1. TaAl (P213): WC electronic density of states near the Fermi level (within about 0.2 eV) 0.824 states/eV per atom
2. AgCu5 (P4/mmm), -0.75% uniaxial strain along [110]: r2SCAN meta-GGA electronic density of states near the Fermi level (within about 0.2 eV) 0.289 states/eV per atom
3. ZrGaSi2 (I4/mmm): r2SCAN meta-GGA electronic density of states near the Fermi level (within about 0.2 eV) 0.528 states/eV per atom, average band velocity magnitude at E_F 5.098 10⁵ m/s
4. BaCd2Sb (P4mm), in the unit cell of BaIn2Sb: GGA-PBEsol electronic density of states near the Fermi level (within about 0.2 eV) 0.529 states/eV per atom, average band velocity magnitude at E_F 4.273 10⁵ m/s, intraband plasma frequency ω_p (isotropic average) 3.211 eV, basal-plane Drude plasma energy ħω_p 3.305 eV, bare c-axis plasma frequency ω_p,c 3.012 eV, direction-averaged ρλ 26.10 10⁻¹⁶ Ω m²
5. InGa3BAs5 (R3m), on the lattice of InGa3BP5: optPBE-vdW electronic density of states near the Fermi level (within about 0.2 eV) 0.029 states/eV per atom
6. ordered Ti0.25Zr0.75N (Pmmm): LDA (VWN) electronic density of states near the Fermi level (within about 0.2 eV) 0.354 states/eV per atom
7. Ta4Au (I4/m): DFT-LDA electronic density of states near the Fermi level (within about 0.2 eV) 0.815 states/eV per atom
8. MnCo4Ga3 (R-3m): HSE06 hybrid DFT (remark: doubtful: the run may have ended in a false, metastable or unconverged electronic or spin state) electronic density of states near the Fermi level (within about 0.2 eV) 0.369 states/eV per atom, spin polarization near the Fermi level -41.50 %, maximum local spin moment 4.009 Bohr magnetons
9. MgAgInSi (Cm): HSE06 hybrid DFT electronic density of states near the Fermi level (within about 0.2 eV) 0.273 states/eV per atom, average band velocity magnitude at E_F 6.099 10⁵ m/s
10. HfZrCO (R3m): HSEsol+SOC electronic density of states near the Fermi level (within about 0.2 eV) 0.064 states/eV per atom
11. BaHfBi2 (R-3m), +2% biaxial strain in (0001), no Poisson relaxation: MS-PBEl electronic density of states near the Fermi level (within about 0.2 eV) 0.244 states/eV per atom, average band velocity magnitude at E_F 5.389 10⁵ m/s, strain-induced change in total energy 6.971 meV per atom, average in-plane stress (σ_xx + σ_yy)/2 (tensile > 0) 1.736 GPa
12. CrAu3 (Pm-3m): r2SCAN meta-GGA electronic density of states near the Fermi level (within about 0.2 eV) 0.336 states/eV per atom, average band velocity magnitude at E_F 6.782 10⁵ m/s, spin polarization near the Fermi level -15.18 %, maximum local spin moment 4.076 Bohr magnetons
13. TaNbPt2 (C2/m), +2.4% biaxial strain in the (001) plane: r2SCAN+SOC electronic density of states near the Fermi level (within about 0.2 eV) 0.820 states/eV per atom, strain-induced change in total energy 26.34 meV per atom, average in-plane stress (σ_xx + σ_yy)/2 (tensile > 0) 10.31 GPa
14. Ca2ScS3 (P-3m1): PBEsol+SOC electronic density of states near the Fermi level (within about 0.2 eV) 0.280 states/eV per atom
15. CaAl2Ge2 (P-3m1), on the lattice of YAl2Ge2: r2SCAN+rVV10 electronic density of states near the Fermi level (within about 0.2 eV) 0.137 states/eV per atom
16. Fe3Ir (Pm-3n): r2SCAN meta-GGA electronic density of states near the Fermi level (within about 0.2 eV) 0.490 states/eV per atom, spin polarization near the Fermi level -26.04 %, maximum local spin moment 2.992 Bohr magnetons
17. BaCu (Cmcm), on the lattice of BaZn: GGA-PBEsol electronic density of states near the Fermi level (within about 0.2 eV) 0.966 states/eV per atom, average band velocity magnitude at E_F 3.497 10⁵ m/s, intraband plasma frequency ω_p (isotropic average) 3.448 eV, direction-averaged ρλ 16.80 10⁻¹⁶ Ω m²
18. LaCoC2 (Amm2): OFR2 electronic density of states near the Fermi level (within about 0.2 eV) 0.374 states/eV per atom, average band velocity magnitude at E_F 1.971 10⁵ m/s
19. BiTeO (I4/mmm): r2SCAN meta-GGA electronic density of states near the Fermi level (within about 0.2 eV) 0.091 states/eV per atom
20. ordered Hf0.5Zr0.5RuBi (P-4m2), in the unit cell of HfZrRu2Sb2: HSE06 hybrid DFT electronic density of states near the Fermi level (within about 0.2 eV) 0.944 states/eV per atom
21. LiTiTe2 (P-3m1): r2SCAN+SOC electronic density of states near the Fermi level (within about 0.2 eV) 0.482 states/eV per atom, maximum local spin moment 0.924 Bohr magnetons, largest magnitude of the atomic orbital moment μ_L 0.028 Bohr magnetons
22. GeTe (germanium(II) telluride) (Cmc21), in the unit cell of SiTe: LAK electronic density of states near the Fermi level (within about 0.2 eV) 0.126 states/eV per atom
23. VW4 (R-3m): r2SCAN+SOC electronic density of states near the Fermi level (within about 0.2 eV) 0.388 states/eV per atom
24. CuAg2In (I4/mmm): optB88-vdW electronic density of states near the Fermi level (within about 0.2 eV) 0.311 states/eV per atom, average band velocity magnitude at E_F 11.51 10⁵ m/s
25. ordered Si0.5Ge0.3Sn0.2 (R3m), under 4 GPa pressure: GGA-PBEsol electronic density of states near the Fermi level (within about 0.2 eV) 0.090 states/eV per atom
26. BaPtInSn2 (Imm2), +0.8% isotropic strain within the (001) plane: r2SCAN meta-GGA electronic density of states near the Fermi level (within about 0.2 eV) 0.405 states/eV per atom, strain-induced change in total energy 1.000 meV per atom, average in-plane stress (σ_xx + σ_yy)/2 (tensile > 0) 0.729 GPa
27. orthorhombic ruthenium diboride, strained +2.25% in shear between [001] and [100]: mBEEF electronic density of states near the Fermi level (within about 0.2 eV) 0.183 states/eV per atom, strain-induced change in total energy 1.442 meV per atom, shear stress τ 2.409 GPa
28. NiCuTe (F-43m), -3% biaxial strain in (001), no Poisson relaxation: optB86b-vdW electronic density of states near the Fermi level (within about 0.2 eV) 0.479 states/eV per atom, average band velocity magnitude at E_F 6.315 10⁵ m/s, strain-induced change in total energy 23.58 meV per atom, average in-plane stress (σ_xx + σ_yy)/2 (tensile > 0) -8.078 GPa
29. Au2CdGeTe4 (I-42m): HSE06 hybrid DFT electronic density of states near the Fermi level (within about 0.2 eV) 0.017 states/eV per atom
30. Hf2RhAu (P4/mmm), in the unit cell of Hf2RhZn: HSE06 hybrid DFT electronic density of states near the Fermi level (within about 0.2 eV) 0.689 states/eV per atom, average band velocity magnitude at E_F 5.747 10⁵ m/s
31. La2YSc (Pmmm): r2SCAN+SOC electronic density of states near the Fermi level (within about 0.2 eV) 1.080 states/eV per atom, average band velocity magnitude at E_F 3.290 10⁵ m/s
32. YCo3B2 (P6/mmm): HSEsol electronic density of states near the Fermi level (within about 0.2 eV) 0.301 states/eV per atom